First-principles data

ordered Cd0.2Zn0.8S0.4Se0.6 (space group Imm2, orthorhombic), -3% biaxial strain in the (100) plane, other dimensions held by r²SCAN => m_e* 0.16 m₀